Relaxed structures from a DFT study of Hf(MeCp)2Me(OMe) adsorbed on Ru(0001), with a quarter layer of O in hcp hollows (2×2)

They can include metastable forms and reference structures, such as a clean host or a free molecule. Learned potentials proposed many of the starting structures, and made any amorphous part.

A slab (C14H20HfO8Ru112), relaxed in r2SCAN+rVV10 with the first 56 atoms held:
155
Lattice="14.2712 0 0 -7.1356 12.3592 0 0 0 31" pbc="T T F"
Ru 4.077 0.589 5
Ru 11.213 0.589 5
Ru -0.51 1.471 5
Ru 6.626 1.471 5
Ru 2.039 2.354 5
Ru 9.174 2.354 5
Ru 4.587 3.237 5
Ru 11.723 3.237 5
Ru 0 4.12 5
Ru 7.136 4.12 5
Ru 2.548 5.003 5
Ru 9.684 5.003 5
Ru -2.039 5.885 5
Ru 5.097 5.885 5
Ru 0.51 6.768 5
Ru 7.645 6.768 5
Ru -4.077 7.651 5
Ru 3.058 7.651 5
Ru -1.529 8.534 5
Ru 5.607 8.534 5
Ru 1.019 9.416 5
Ru 8.155 9.416 5
Ru -3.568 10.299 5
Ru 3.568 10.299 5
Ru -1.019 11.182 5
Ru 6.116 11.182 5
Ru -5.606 12.065 5
Ru 1.529 12.065 5
Ru 5.606 0.294 7.126
Ru 12.742 0.294 7.126
Ru 1.019 1.177 7.126
Ru 8.155 1.177 7.126
Ru 3.568 2.06 7.126
Ru 10.703 2.06 7.126
Ru -1.019 2.943 7.126
Ru 6.116 2.943 7.126
Ru 1.529 3.825 7.126
Ru 8.665 3.825 7.126
Ru 4.077 4.708 7.126
Ru 11.213 4.708 7.126
Ru -0.51 5.591 7.126
Ru 6.626 5.591 7.126
Ru 2.039 6.474 7.126
Ru 9.174 6.474 7.126
Ru -2.549 7.357 7.126
Ru 4.587 7.357 7.126
Ru 0 8.239 7.126
Ru 7.136 8.239 7.126
Ru -4.587 9.122 7.126
Ru 2.548 9.122 7.126
Ru -2.039 10.005 7.126
Ru 5.097 10.005 7.126
Ru 0.51 10.888 7.126
Ru 7.645 10.888 7.126
Ru -4.077 11.771 7.126
Ru 3.058 11.771 7.126
Ru 4.075 0.587 9.216
Ru 9.176 2.354 9.218
Ru 0 4.115 9.219
Ru 5.097 5.882 9.22
Ru -4.078 7.647 9.219
Ru 1.021 9.414 9.215
Ru 6.114 11.18 9.219
Ru 11.231 0.61 9.279
Ru 6.636 1.446 9.273
Ru -0.54 1.476 9.28
Ru 2.056 2.375 9.277
Ru 4.557 3.243 9.277
Ru 11.732 3.206 9.279
Ru 7.154 4.14 9.278
Ru 2.558 4.972 9.277
Ru 9.653 5.008 9.279
Ru -2.022 5.902 9.277
Ru 7.654 6.738 9.278
Ru 0.483 6.768 9.274
Ru 3.078 7.671 9.276
Ru -1.524 8.506 9.27
Ru 5.578 8.538 9.279
Ru 8.169 9.435 9.278
Ru -3.595 10.303 9.273
Ru 3.577 10.268 9.277
Ru -1.005 11.197 9.268
Ru -5.601 12.038 9.277
Ru 1.504 12.071 9.274
Ru 1.017 1.177 11.274
Ru 6.114 2.942 11.272
Ru 11.21 4.705 11.274
Ru 2.038 6.471 11.272
Ru -0.046 8.162 11.349
Ru 7.133 8.235 11.274
Ru -2.041 10.005 11.308
Ru 3.057 11.767 11.275
Ru 5.702 0.29 11.352
Ru 12.712 0.378 11.375
Ru 8.096 1.109 11.365
Ru 10.795 2.039 11.377
Ru 3.536 2.147 11.372
Ru -1.079 2.874 11.375
Ru 1.621 3.808 11.376
Ru 8.635 3.907 11.376
Ru 4.02 4.64 11.374
Ru 6.719 5.572 11.376
Ru -0.539 5.675 11.37
Ru 9.115 6.403 11.376
Ru -2.459 7.327 11.366
Ru 4.557 7.439 11.374
Ru 2.644 9.101 11.373
Ru -4.628 9.2 11.363
Ru 5.039 9.937 11.375
Ru 7.739 10.869 11.373
Ru 0.492 10.976 11.354
Ru -4.146 11.71 11.36
O 4.074 0.586 12.505
O 9.17 2.345 12.512
O -0.001 4.12 12.506
O 5.099 5.883 12.508
O -4.072 7.651 12.512
O 1.02 9.414 12.505
O 6.119 11.179 12.507
C -1.976 10.093 13.494
H -0.975 9.656 13.557
H -2.071 11.167 13.64
H -2.799 9.478 13.864
H 6.285 0.994 14.153
H -0.458 7.524 14.235
H 2.325 11.173 14.204
H 8.666 0.371 14.533
H 5.088 2.128 14.747
H 2.014 8.633 14.74
C 1.722 11.73 14.935
H -3.681 12.081 14.935
C 5.863 1.428 15.067
O 0.526 11.055 15.183
C -0.602 7.855 15.256
H -2.8 7.571 15.547
H 6.657 1.989 15.559
C 1.866 8.388 15.793
Hf -1.122 10.296 15.761
C -3.019 11.991 15.786
H 2.305 11.826 15.857
C 5.299 0.389 15.98
H 2.353 7.427 15.983
C -1.845 7.874 15.954
C 0.415 8.301 16.12
H 2.369 9.142 16.398
C -3.192 11.119 16.888
H -4.01 10.428 17.028
C -1.277 12.327 17.211
C -1.598 8.341 17.253
C -0.211 8.658 17.347
H 6.778 0.345 17.637
C -2.109 11.331 17.776
H -2.333 8.471 18.032
H 0.298 9.031 18.225
H -1.951 10.839 18.723

A slab (C14H20HfO8Ru112), relaxed in r2SCAN+rVV10 with the first 56 atoms held:
155
Lattice="14.2712 0 0 -7.1356 12.3592 0 0 0 31" pbc="T T F"
Ru 4.077 0.589 5
Ru 11.213 0.589 5
Ru -0.51 1.471 5
Ru 6.626 1.471 5
Ru 2.039 2.354 5
Ru 9.174 2.354 5
Ru 4.587 3.237 5
Ru 11.723 3.237 5
Ru 0 4.12 5
Ru 7.136 4.12 5
Ru 2.548 5.003 5
Ru 9.684 5.003 5
Ru -2.039 5.885 5
Ru 5.097 5.885 5
Ru 0.51 6.768 5
Ru 7.645 6.768 5
Ru -4.077 7.651 5
Ru 3.058 7.651 5
Ru -1.529 8.534 5
Ru 5.607 8.534 5
Ru 1.019 9.416 5
Ru 8.155 9.416 5
Ru -3.568 10.299 5
Ru 3.568 10.299 5
Ru -1.019 11.182 5
Ru 6.116 11.182 5
Ru -5.606 12.065 5
Ru 1.529 12.065 5
Ru 5.606 0.294 7.126
Ru 12.742 0.294 7.126
Ru 1.019 1.177 7.126
Ru 8.155 1.177 7.126
Ru 3.568 2.06 7.126
Ru 10.703 2.06 7.126
Ru -1.019 2.943 7.126
Ru 6.116 2.943 7.126
Ru 1.529 3.825 7.126
Ru 8.665 3.825 7.126
Ru 4.077 4.708 7.126
Ru 11.213 4.708 7.126
Ru -0.51 5.591 7.126
Ru 6.626 5.591 7.126
Ru 2.039 6.474 7.126
Ru 9.174 6.474 7.126
Ru -2.549 7.357 7.126
Ru 4.587 7.357 7.126
Ru 0 8.239 7.126
Ru 7.136 8.239 7.126
Ru -4.587 9.122 7.126
Ru 2.548 9.122 7.126
Ru -2.039 10.005 7.126
Ru 5.097 10.005 7.126
Ru 0.51 10.888 7.126
Ru 7.645 10.888 7.126
Ru -4.077 11.771 7.126
Ru 3.058 11.771 7.126
Ru 4.075 0.587 9.217
Ru 9.176 2.354 9.218
Ru 0 4.114 9.218
Ru 5.097 5.882 9.22
Ru -4.078 7.647 9.219
Ru 1.022 9.414 9.215
Ru 6.115 11.18 9.219
Ru 11.231 0.61 9.279
Ru 6.636 1.446 9.273
Ru -0.54 1.475 9.28
Ru 2.057 2.375 9.277
Ru 4.557 3.243 9.277
Ru 11.732 3.205 9.279
Ru 7.154 4.14 9.278
Ru 2.558 4.972 9.277
Ru 9.654 5.008 9.279
Ru -2.022 5.902 9.277
Ru 7.655 6.737 9.278
Ru 0.484 6.767 9.273
Ru 3.079 7.671 9.275
Ru -1.524 8.506 9.27
Ru 5.578 8.538 9.278
Ru 8.17 9.435 9.279
Ru -3.594 10.303 9.274
Ru 3.578 10.268 9.276
Ru -1.006 11.197 9.269
Ru -5.6 12.037 9.278
Ru 1.504 12.071 9.274
Ru 1.018 1.177 11.274
Ru 6.114 2.942 11.273
Ru 11.211 4.704 11.274
Ru 2.039 6.471 11.272
Ru -0.045 8.16 11.346
Ru 7.133 8.235 11.274
Ru -2.038 10.003 11.312
Ru 3.057 11.767 11.275
Ru 5.702 0.29 11.353
Ru 12.713 0.377 11.375
Ru 8.097 1.109 11.364
Ru 10.796 2.039 11.377
Ru 3.537 2.146 11.373
Ru -1.079 2.874 11.375
Ru 1.622 3.807 11.376
Ru 8.635 3.907 11.376
Ru 4.021 4.639 11.374
Ru 6.72 5.572 11.376
Ru -0.539 5.674 11.369
Ru 9.116 6.403 11.376
Ru -2.458 7.327 11.366
Ru 4.558 7.438 11.374
Ru 2.647 9.1 11.37
Ru -4.626 9.2 11.365
Ru 5.041 9.936 11.374
Ru 7.74 10.868 11.374
Ru 0.492 10.977 11.352
Ru -4.144 11.71 11.362
O 4.076 0.585 12.508
O 9.171 2.345 12.512
O -0.001 4.12 12.506
O 5.099 5.883 12.508
O -4.071 7.65 12.512
O 1.023 9.414 12.5
O 6.12 11.179 12.507
H -0.944 9.638 13.542
C -1.944 10.079 13.504
H -2.034 11.153 13.654
H -2.761 9.465 13.889
H 2.402 11.246 14.106
H 6.3 0.993 14.152
H -0.269 7.539 14.182
H 8.73 0.426 14.487
H 2.182 8.713 14.648
H 5.127 2.114 14.817
C 1.805 11.778 14.861
H -3.601 12.031 15.023
C 5.919 1.413 15.091
O 0.621 11.083 15.113
C -0.403 7.861 15.208
H -2.585 7.509 15.54
H 6.734 1.97 15.553
C 2.06 8.457 15.702
Hf -0.988 10.281 15.742
C -2.909 11.942 15.849
H 2.404 11.858 15.774
H 2.574 7.507 15.875
C -1.632 7.838 15.93
C 5.402 0.358 16.014
C 0.617 8.33 16.055
H 2.555 9.219 16.304
C -3.032 11.055 16.946
H -3.833 10.349 17.105
C -1.372 8.304 17.228
C -1.127 12.291 17.221
C 0.006 8.661 17.297
H 6.936 0.319 17.62
C -1.925 11.276 17.801
H -2.095 8.404 18.022
H 0.522 9.041 18.167
H -1.73 10.775 18.737
